Within PBEsol + Landauer transport, Ru at the Σ = 9 (221)[1-10] symmetric tilt grain boundary in fcc Rh (substitutional (Rh replaced), solute loading 2.31 atoms per nm²) (remark: the same calculation in r2SCAN missed its lab check on pure metals' clean boundaries; may not be converged) is found to have an increase in resistance-area product over the clean boundary of 0.035 fΩ m², a RA of 0.442 fΩ m², an average reflection probability R of 49.8 % and a specific Landauer conductance (per unit area) of 1.126 ×10¹⁵ S/m².
Cl at the Σ11 (113)[1-10] symmetric tilt grain boundary in bcc W (interstitial, 3.0 solute atoms per nm²) was studied in LAK + Landauer transport (remark: the same calculation in r2SCAN missed its lab check on pure metals' clean boundaries; the solute changed the boundary's structure; the functionals differ widely on the added resistance; may not be converged), where its increase in resistance-area product over the clean boundary equals 0.73 fΩ m², its RA equals 2.21 fΩ m², its average reflection probability R equals 62.4 % and its specific Landauer conductance (per unit area) equals 0.2825 ×10¹⁵ S/m².
Within LAK + Landauer transport, P at the Σ13 (510)[001] symmetric tilt grain boundary in fcc Cu (substituting for Cu, 1.02 solute atoms per nm²) (remark: the same calculation in r2SCAN missed its lab check on pure metals' clean boundaries; may not be converged) is found to have an increase in resistance-area product over the clean boundary of 0.096 fΩ m², a RA of 0.212 fΩ m², an average reflection probability R of 19.2 % and a specific Landauer conductance (per unit area) of 0.9091 ×10¹⁵ S/m².
substitutional S on Cu sites at the θ-CuAl2 (112)[1-10] symmetric tilt boundary (boundary loaded with 1.21 solute atoms per nm²) was studied in r2SCAN + Landauer transport (remark: this method missed its lab check on pure metals' clean boundaries; may include another fault beside the boundary; a lower structure may exist; may not be converged), where its increase in resistance-area product over the clean boundary equals 0.224 fΩ m², its RA equals 0.812 fΩ m², its average reflection probability R equals 44.7 % and its specific Landauer conductance (per unit area) equals 0.5501 ×10¹⁵ S/m².
the Σ9 (221) symmetric tilt grain boundary about the [1-10] axis in CsCl-type NiAl with Ru in place of Al (boundary loaded with 1.35 solute atoms per nm²) was studied in PBEsol + Landauer transport (remark: the same calculation in r2SCAN missed its lab check on pure metals' clean boundaries; a lower structure may exist; may not be converged), where its increase in resistance-area product over the clean boundary equals 0.11 fΩ m², its RA equals 1.18 fΩ m², its average reflection probability R equals 55.6 % and its specific Landauer conductance (per unit area) equals 0.4728 ×10¹⁵ S/m².
Within r2SCAN + Landauer transport, the bcc Mo Σ17(530)/[001] symmetric tilt GB with Mn solute atoms (substitutional (Mo replaced), solute loading 3.46 atoms per nm²) (remark: this method missed its lab check on pure metals' clean boundaries; what a magnetic solute adds depends strongly on the functional; the functionals differ on the solute's moment; may not be converged) is found to have an increase in resistance-area product over the clean boundary of -0.064 fΩ m², a RA of 0.796 fΩ m², an average reflection probability R of 48.8 % and a specific Landauer conductance (per unit area) of 0.6134 ×10¹⁵ S/m².
Within r2SCAN + Landauer transport, Ni substituting for Al at the Σ9 (221)[1-10] symmetric tilt grain boundary in CsCl-type RuAl (1.25 solute atoms per nm²) (remark: this method missed its lab check on pure metals' clean boundaries; may not be converged) is found to have an increase in resistance-area product over the clean boundary of 0.151 fΩ m², a RA of 1.00 fΩ m², an average reflection probability R of 58.0 % and a specific Landauer conductance (per unit area) of 0.5792 ×10¹⁵ S/m².